Calculated properties

Crystal; Symmetry; Case; Theory; Remark; Result
3C-SiC; -; Ag replacing Si, most stable geometry for each charge state; DD-r2SCAN; "the spin is unsure; not checked against measurements"; "relaxation volume in charge state -1 with the Fermi level at the valence band maximum 9.3 Å³; ΔV_rel (q = -1, EF = EC) 9.6 Å³; dE_f/dε_∥ ((001) biaxial strain, tension positive, charge state -1, EF = E_VBM) -183 meV/%; dE_f/dε for uniaxial stress ∥ [110] (ε > 0 in tension, q = -1, EF = E_VBM, min. over orientations) -122 meV/%; maximum strain derivative of the defect formation energy over orientations, uniaxial tension along [110], charge state -1, Fermi level at the VBM -72 meV/%"
monoclinic HfO2; -; defect pair of Sr replacing Hf and S replacing O, most stable geometry for each charge state; hybrid DFT (HSE06); not checked against measurements; "relaxation volume in charge state -2 with the Fermi level at the valence band maximum 16.6 Å³; ΔV_rel (q = -2, EF = EC) 16.5 Å³; dE_f/dε_∥ ((001) biaxial strain, tension positive, charge state -2, EF = E_VBM) -583 meV/%; first derivative of the defect formation energy with respect to tensile strain, [100] uniaxial stress, q = -2, Fermi level pinned at the top of the valence band -156 meV/%"
α-Al2O3; R-3c; Zn on Al's site next to interstitial H, in its lowest form at each charge; DD-r2SCAN; not checked against measurements; "relaxation volume ΔV_rel of the 0 charge state 7.1 Å³; slope of the defect formation energy versus biaxial strain in the (001) plane (tensile positive) for charge state 0 -210 meV/%; dE_f/dε for uniaxial stress ∥ [100] (ε > 0 in tension, q = 0, min. over orientations) -114 meV/%; strain sensitivity of the defect formation energy under [100] uniaxial tensile stress, signed maximum over orientations (q = 0) -50 meV/%"
α-quartz SiO2; P3221; Ge on Si's site next to interstitial F, in its lowest form at each charge; hybrid DFT (HSE06); not checked against measurements; relaxation volume ΔV_rel of the 0 charge state 15.3 Å³
zinc blende GaAs; -; defect pair of Te replacing As and Mg replacing Ga, most stable geometry for each charge state; hybrid DFT (HSE06); -; "relaxation volume ΔV_rel of the 0 charge state 18.6 Å³; slope of the defect formation energy versus biaxial strain in the (001) plane (tensile positive) for charge state 0 -96 meV/%; dE_f/dε for uniaxial stress ∥ [110] (ε > 0 in tension, q = 0, min. over orientations) -54 meV/%; strain sensitivity of the defect formation energy under [110] uniaxial tensile stress, signed maximum over orientations (q = 0) -40 meV/%"
wurtzite AlN; -; defect pair of S replacing N and Li replacing Al, most stable geometry for each charge state; DFT (r2SCAN); not checked against measurements; "relaxation volume in charge state -1 with the Fermi level at the valence band maximum 12.8 Å³; ΔV_rel (q = -1, EF = EC) 6.1 Å³; dE_f/dε_∥ ((001) biaxial strain, tension positive, charge state -1, EF = E_VBM) -364 meV/%; dE_f/dε for uniaxial stress ∥ [100] (ε > 0 in tension, q = -1, EF = E_VBM, min. over orientations) -137 meV/%; maximum strain derivative of the defect formation energy over orientations, uniaxial tension along [100], charge state -1, Fermi level at the VBM -126 meV/%"